Relaxed structures from a DFT study of W substituting for Cu at the coincidence interface of Al-terminated θ-CuAl2(001) with N-terminated WC-type TaN(0001)

They can include metastable forms and reference structures, such as a clean host or a free molecule. Learned potentials proposed many of the starting structures, and made any amorphous part.

A slab (Al70Cu34N60Ta45W), relaxed in r2SCAN with the first 48 atoms held:
210
Lattice="6.0007 6.0007 0 -12.0015 6.0007 0 0 0 35.67" pbc="T T F"
Ta 0.441 1.294 13.439
Ta 2.414 3.296 13.401
Ta -6.003 5.741 13.444
Ta -8.792 6.501 13.379
Ta -3.972 7.672 13.428
Ta -4.737 10.483 13.443
Ta -2.379 2.1 13.466
Ta -5.167 2.895 13.484
Ta -0.363 4.107 13.478
Ta -3.17 4.881 13.535
Ta 4.445 5.267 13.467
Ta 1.62 6.073 13.479
Ta -1.151 6.881 13.515
Ta -6.811 8.509 13.485
Ta -2.006 9.705 13.464
N 0.851 2.896 14.829
N -1.916 3.66 14.823
N -4.884 4.519 14.79
N -7.643 5.353 14.808
N 0.045 5.705 14.819
N -10.351 6.089 14.806
N -2.757 6.54 14.824
N -5.588 7.357 14.766
N 2.057 7.645 14.844
N -8.462 8.091 14.787
N -3.585 9.213 14.848
N -1.157 0.886 14.882
N 2.834 4.846 14.869
N -6.291 10.122 14.871
N -0.752 8.518 15.038
Al -6.489 4.3 15.822
Al -5.239 8.851 15.843
Al -0.708 2.571 15.868
Al 3.184 6.413 15.864
Al -8.789 6.513 15.942
Al -2.411 8.03 15.896
Al -5.866 11.696 15.854
Al 2.431 3.262 15.98
Cu -4.394 6.072 15.993
Al 0.871 7.958 16.275
Cu -2.256 4.601 16.615
Al 0.235 5.35 16.665
Al -6.303 6.619 17.544
Al -4.516 4.263 17.617
Cu -1.063 0.654 17.703
Cu -2.762 2.56 17.84
Cu -3.429 9.233 17.809
Cu -8.434 8.206 17.868
N -1.25 0.968 6.515
N 0.751 2.969 6.51
N -2.046 3.766 6.535
N -4.841 4.563 6.534
N 2.753 4.971 6.513
N -7.643 5.363 6.508
N -0.045 5.766 6.534
N -10.449 6.167 6.499
N -2.842 6.563 6.536
N -5.645 7.365 6.512
N 1.955 7.767 6.533
N -8.447 8.169 6.498
N -0.841 8.562 6.533
N -3.644 9.365 6.512
N -6.45 10.17 6.506
Ta 0.403 1.316 7.564
Ta -2.394 2.114 7.592
Ta -5.192 2.912 7.6
Ta 2.405 3.317 7.561
Ta -0.393 4.114 7.589
Ta -3.191 4.912 7.605
Ta 4.405 5.317 7.573
Ta -5.994 5.714 7.578
Ta 1.607 6.115 7.591
Ta -8.796 6.516 7.553
Ta -1.191 6.912 7.602
Ta -3.994 7.715 7.578
Ta -6.795 8.516 7.566
Ta -1.993 9.714 7.578
Ta -4.796 10.515 7.564
N -1.177 0.893 9.141
N 0.822 2.896 9.135
N 2.827 4.899 9.139
N -7.568 5.285 9.136
N -10.377 6.09 9.124
N -5.571 7.291 9.14
N -8.372 8.095 9.124
N -3.567 9.287 9.14
N -6.373 10.092 9.134
N -1.975 3.694 9.162
N -4.768 4.488 9.163
N 0.027 5.695 9.161
N -2.765 6.486 9.165
N 2.027 7.694 9.161
N -0.768 8.487 9.161
Ta 0.423 1.292 10.541
Ta 2.426 3.295 10.535
Ta -8.775 6.49 10.524
Ta -6.774 8.494 10.546
Ta -4.773 10.489 10.542
Ta -2.374 2.093 10.57
Ta -5.172 2.892 10.581
Ta -0.375 4.094 10.568
Ta -3.172 4.889 10.588
Ta 4.429 5.293 10.554
Ta -5.972 5.692 10.554
Ta 1.628 6.094 10.569
Ta -1.17 6.891 10.585
Ta -3.97 7.686 10.554
Ta -1.968 9.687 10.557
N -1.175 0.89 11.993
N 0.82 2.891 11.978
N -1.98 3.698 12.025
N -4.779 4.498 12.026
N 2.834 4.899 11.992
N -7.58 5.293 11.98
N 0.025 5.701 12.019
N -10.387 6.095 11.968
N -2.763 6.479 12.026
N -5.59 7.309 11.982
N 2.022 7.7 12.018
N -8.379 8.103 11.964
N -0.774 8.499 12.023
N -3.571 9.29 11.986
N -6.373 10.095 11.997
Cu -10.674 7.285 17.72
Cu -0.408 3.413 18.149
Cu 2.17 6.399 18.102
Cu -6.921 3.815 18.234
Cu -6.04 9.076 18.196
Cu -3.791 6.689 18.258
Al -8.753 5.512 18.49
Al 3.888 4.627 18.904
Al -2.351 4.762 19.241
Al -1.694 7.628 19.289
Al -5.47 11.417 19.258
Al 1.694 3.011 19.542
Al 0.289 5.661 19.533
Al -1.529 1.474 19.81
Al -4.428 2.572 19.754
Al -5.564 5.41 19.831
Al -7.259 7.441 19.886
Al -4.324 8.608 19.936
Cu -9.592 6.686 20.441
Cu -0.57 3.58 20.606
Cu 2.408 6.395 20.636
Cu -6.475 9.584 20.663
Cu -6.561 3.339 20.754
Cu -3.51 6.409 20.781
Al 0.402 1.468 21.78
Al -7.61 5.42 21.762
Al 1.45 4.481 21.93
Al -1.514 5.541 21.946
Al 4.482 5.512 21.867
Al -8.626 8.666 21.863
Al -4.46 10.492 21.887
Al -2.669 2.505 21.992
Al -5.555 7.366 22.002
Al 0.413 7.4 22.043
Al -2.597 8.486 22.037
Al -4.527 4.365 22.086
Cu -9.561 6.532 22.934
Cu -0.592 3.474 22.999
Cu -6.523 9.48 23.119
Cu -6.622 3.456 23.216
Cu 2.452 6.447 23.193
Cu -3.545 6.467 23.24
Al -7.436 7.303 23.942
Al 1.408 2.531 24.138
Al -5.604 11.597 24.098
Al -1.529 1.479 24.233
Al 3.452 4.333 24.198
Al -2.624 4.355 24.212
Al -8.673 4.56 24.294
Al 0.445 5.387 24.26
Al -4.636 2.465 24.411
Al -5.582 5.453 24.405
Al -1.52 7.363 24.426
Al -4.672 8.525 24.411
Cu -9.357 6.827 25.43
Cu -0.513 3.448 25.489
Cu -6.736 3.462 25.688
Cu -3.639 6.559 25.719
Al 2.479 6.316 25.894
Cu 0.127 1.135 26.162
Cu -2.823 2.709 26.175
Al -7.366 8.316 26.428
W 2.303 3.608 26.478
Al -4.655 10.979 26.501
Cu 0.356 5.494 26.732
Al -7.578 5.576 26.716
Al -3.165 8.856 26.661
Al -2.003 4.952 26.764
Al 4.63 5.027 26.827
Al -4.735 4.554 26.869
Cu -1.349 7.3 27.026
Cu 1.001 8.003 27.05
Cu -5.514 7.028 27.481
Al -9.74 7.297 27.844
Al -0.075 3.165 27.925
Al -0.907 9.364 28.287
Al -2.307 1.447 28.369
Al -3.3 6.619 28.456
Al -5.598 9.344 28.464
Al 1.934 5.42 28.636
Al 0.049 0.176 28.78
Al -9.31 4.712 28.887
Al -8.348 9.434 28.907
Al -0.749 5.756 29.024
Al -2.979 3.917 29.102
Al -7.372 6.934 29.223
Al -5.398 5.214 29.495

A slab (Al70Cu35N60Ta45), relaxed in r2SCAN with the first 48 atoms held:
210
Lattice="6.0007 6.0007 0 -12.0015 6.0007 0 0 0 35.67" pbc="T T F"
Ta 0.441 1.294 13.439
Ta 2.414 3.296 13.401
Ta -6.003 5.741 13.444
Ta -8.792 6.501 13.379
Ta -3.972 7.672 13.428
Ta -4.737 10.483 13.443
Ta -2.379 2.1 13.466
Ta -5.167 2.895 13.484
Ta -0.363 4.107 13.478
Ta -3.17 4.881 13.535
Ta 4.445 5.267 13.467
Ta 1.62 6.073 13.479
Ta -1.151 6.881 13.515
Ta -6.811 8.509 13.485
Ta -2.006 9.705 13.464
N 0.851 2.896 14.829
N -1.916 3.66 14.823
N -4.884 4.519 14.79
N -7.643 5.353 14.808
N 0.045 5.705 14.819
N -10.351 6.089 14.806
N -2.757 6.54 14.824
N -5.588 7.357 14.766
N 2.057 7.645 14.844
N -8.462 8.091 14.787
N -3.585 9.213 14.848
N -1.157 0.886 14.882
N 2.834 4.846 14.869
N -6.291 10.122 14.871
N -0.752 8.518 15.038
Al -6.489 4.3 15.822
Al -5.239 8.851 15.843
Al -0.708 2.571 15.868
Al 3.184 6.413 15.864
Al -8.789 6.513 15.942
Al -2.411 8.03 15.896
Al -5.866 11.696 15.854
Al 2.431 3.262 15.98
Cu -4.394 6.072 15.993
Al 0.871 7.958 16.275
Cu -2.256 4.601 16.615
Al 0.235 5.35 16.665
Al -6.303 6.619 17.544
Al -4.516 4.263 17.617
Cu -1.063 0.654 17.703
Cu -2.762 2.56 17.84
Cu -3.429 9.233 17.809
Cu -8.434 8.206 17.868
N -1.25 0.968 6.515
N 0.751 2.968 6.51
N -2.046 3.766 6.535
N -4.841 4.563 6.534
N 2.753 4.971 6.513
N -7.643 5.362 6.508
N -0.045 5.766 6.534
N -10.449 6.167 6.499
N -2.842 6.562 6.536
N -5.645 7.365 6.512
N 1.955 7.767 6.533
N -8.447 8.169 6.498
N -0.841 8.562 6.533
N -3.644 9.365 6.512
N -6.45 10.17 6.506
Ta 0.403 1.316 7.564
Ta -2.394 2.114 7.592
Ta -5.192 2.912 7.6
Ta 2.405 3.317 7.561
Ta -0.393 4.114 7.589
Ta -3.191 4.912 7.605
Ta 4.405 5.317 7.573
Ta -5.994 5.714 7.578
Ta 1.607 6.115 7.591
Ta -8.796 6.516 7.553
Ta -1.191 6.912 7.602
Ta -3.994 7.715 7.578
Ta -6.795 8.516 7.566
Ta -1.993 9.714 7.578
Ta -4.796 10.515 7.564
N -1.177 0.893 9.141
N 0.822 2.896 9.135
N 2.827 4.899 9.139
N -7.568 5.285 9.136
N -10.377 6.09 9.124
N -5.571 7.291 9.14
N -8.372 8.095 9.124
N -3.567 9.287 9.14
N -6.373 10.092 9.133
N -1.975 3.694 9.162
N -4.768 4.488 9.163
N 0.027 5.695 9.161
N -2.765 6.486 9.165
N 2.027 7.694 9.161
N -0.768 8.487 9.161
Ta 0.423 1.292 10.541
Ta 2.426 3.295 10.535
Ta -8.775 6.49 10.524
Ta -6.774 8.494 10.546
Ta -4.773 10.489 10.542
Ta -2.374 2.093 10.57
Ta -5.172 2.892 10.581
Ta -0.375 4.094 10.568
Ta -3.172 4.889 10.588
Ta 4.429 5.293 10.554
Ta -5.972 5.692 10.554
Ta 1.628 6.094 10.569
Ta -1.17 6.891 10.585
Ta -3.97 7.686 10.554
Ta -1.968 9.687 10.557
N -1.175 0.89 11.993
N 0.82 2.891 11.978
N -1.98 3.698 12.025
N -4.779 4.498 12.026
N 2.834 4.899 11.992
N -7.58 5.293 11.98
N 0.025 5.701 12.019
N -10.387 6.095 11.968
N -2.764 6.479 12.026
N -5.59 7.309 11.982
N 2.022 7.699 12.018
N -8.379 8.103 11.964
N -0.774 8.499 12.023
N -3.571 9.291 11.986
N -6.373 10.095 11.997
Cu -10.673 7.274 17.724
Cu -0.413 3.416 18.14
Cu 2.172 6.4 18.107
Cu -6.924 3.831 18.235
Cu -6.034 9.091 18.203
Cu -3.812 6.701 18.261
Al -8.771 5.512 18.498
Al 3.891 4.621 18.882
Al -2.36 4.775 19.219
Al -1.702 7.639 19.261
Al -5.506 11.468 19.329
Al 1.693 3.032 19.53
Al 0.272 5.678 19.524
Al -4.458 2.547 19.732
Al -1.562 1.464 19.812
Al -5.571 5.404 19.826
Al -7.257 7.452 19.891
Al -4.323 8.646 19.945
Cu -9.586 6.707 20.45
Cu -0.597 3.588 20.578
Cu 2.387 6.381 20.654
Cu -6.482 9.594 20.685
Cu -6.583 3.344 20.755
Cu -3.521 6.422 20.759
Al 0.378 1.466 21.745
Al -7.613 5.447 21.791
Al 1.415 4.483 21.937
Al 4.458 5.52 21.896
Al -1.525 5.557 21.918
Al -8.629 8.69 21.882
Al -4.473 10.509 21.927
Al -2.712 2.471 21.99
Al -5.588 7.389 22.014
Al 0.398 7.409 22.045
Al -2.615 8.499 22.037
Al -4.563 4.368 22.08
Cu -9.57 6.561 22.947
Cu -0.638 3.469 22.955
Cu -6.65 3.465 23.215
Cu 2.415 6.428 23.231
Cu -3.569 6.465 23.201
Cu -6.538 9.511 23.154
Al -7.455 7.379 24.017
Al 1.346 2.549 24.077
Al -2.696 4.325 24.141
Al -5.599 11.614 24.149
Al -1.55 1.467 24.243
Al 0.304 5.463 24.184
Al 3.433 4.313 24.294
Al -8.672 4.601 24.313
Al -4.582 8.575 24.324
Al -4.701 2.464 24.445
Al -5.639 5.481 24.365
Al -1.617 7.434 24.445
Cu -0.609 3.477 25.412
Cu -9.384 6.896 25.426
Cu -6.793 3.482 25.705
Cu -3.701 6.588 25.675
Al 2.42 6.281 25.864
Cu 0.194 1.25 26.153
Cu -2.873 2.727 26.167
Cu 1.878 3.494 26.385
Al -7.601 8.47 26.456
Al 4.728 5.153 26.616
Al -4.566 11.098 26.559
Al -2.071 5.007 26.657
Cu 0.28 5.502 26.655
Al -7.566 5.679 26.718
Al -4.801 4.575 26.793
Al -3.322 8.84 26.757
Cu -1.41 7.337 27.054
Cu 1.017 7.979 27.183
Cu -5.52 7.198 27.348
Al -0.368 3.126 27.883
Al -9.801 7.418 27.898
Al -2.415 1.208 28.251
Al -0.971 9.388 28.287
Al -3.388 6.562 28.444
Al -5.723 9.46 28.419
Al 1.663 5.364 28.644
Al 0.022 0.229 28.768
Al -3.16 3.717 28.845
Al 3.576 3.667 28.787
Al -9.281 4.823 28.944
Al -0.926 5.647 29.017
Al -7.377 7.2 29.102
Al -5.544 5.306 29.386
